Calculations on rhombohedral LaB2C (R-3m, no. 166) with r²SCAN yield an enthalpy of formation of -0.52 eV atom⁻¹. Calculations on monoclinic NbNi2Se3 (P21/m, no. 11) with r2SCAN+DMFT at 600 K with a fixed double counting yield a magnetic-ion contribution to the states at the poorer edge of the DMFT gap (0 if there is no gap or a wide band sets it) of 0.00 %. With AFQMC on cohesion (against r2SCAN+rVV10), we obtain for Li5AsSe4Cl2 (Amm2) an AFQMC correction to E_coh of 0.01 eV atom⁻¹. With r²SCAN, we obtain for ScMgIn (P-62m) a magnetic moment per atom of 0.00 μB per atom. With r2SCAN+rVV10, we obtain for 1T-CrTe2 (P-3m1) an enthalpy of formation of -0.36 eV atom⁻¹. With r²SCAN, we obtain for tetragonal Ti2CrRh(1 0 1) surface (P4/mmm, no. 123) a specific surface energy of 2.40 J/m2. With the RPA on formation and cohesion (on r2SCAN's orbitals), we obtain for hexagonal Tc3Rh (P63/mmc, no. 194) a RPA cohesive energy of 6.79 eV atom⁻¹ and a RPA-calculated E_form of -0.177 eV atom⁻¹. Calculations on Cs3Ca2I2Br5 (I4/mmm) with HSE06 yield a theoretical Eg (direct) of 5.26 eV. With r2SCAN+U, we obtain for Magnéli phase V9O17 (remark: the magnetic order is undecided) a max. atomic moment of 1.36 Bohr magnetons, a spontaneous magnetization of 0.49 T and an E(lowest non-FM order) − E(FM) of 3 meV per magnetic atom. Calculations on monoclinic Mg5P8 (C2/m, no. 12) with diffusion Monte Carlo on cohesion (with LDA's fixed nodes, against r2SCAN) yield a ΔE_coh (DMC − DFT) of -0.14 eV atom⁻¹. With r2SCAN+rVV10, we obtain for tetragonal AgCuHgSnS4 (I-4, no. 82) a theoretical energy gap of 0.00 eV. With HSE06, we obtain for orthorhombic CsMgH3 (Pmmn, no. 59) a theoretical energy gap of 3.94 eV. Calculations on triclinic C4H2ON3ClF6 (P-1, no. 2) with r2SCAN+D4 yield an enthalpy of formation of -0.85 eV atom⁻¹. With the RPA on formation and cohesion (on r2SCAN's orbitals), we obtain for CdGeO3 ilmenite (R-3) a RPA-calculated E_form of -1.67 eV atom⁻¹ and a RPA cohesive energy of 4.12 eV atom⁻¹. Calculations on tetragonal B10F12 (I41/a, no. 88) with r2SCAN+rVV10 yield an enthalpy of formation of -2.01 eV atom⁻¹. Calculations on trigonal SrMg2N2 (P-3m1, no. 164) with r2SCAN+rVV10 yield a ρ of 3.83 g/cm³, an energy above the convex hull of competing phases of -42 meV atom⁻¹ and an atomisation energy per atom of 3.96 eV atom⁻¹.